{"formula": "TiAl₃", "sg": "#139", "case": "V_Ti–Ar complex, Ar adjacent to 12 Al", "xc": "PBEsol on rescaled r²SCAN geometries", "remark": "not checked against measurements; the lowest interstitial has a host atom off its site, which may take a high barrier to reach; in the undisturbed crystal it would dissolve less, bind to vacancies much more strongly and perhaps move faster", "binding energy of interstitial argon to the vacancy excluding ZPE (positive for attraction) [eV]": 3.70, "Ar–vacancy binding energy (relative to interstitial Ar, positive for attraction, with r2SCAN ZPE correction) [eV]": 3.69}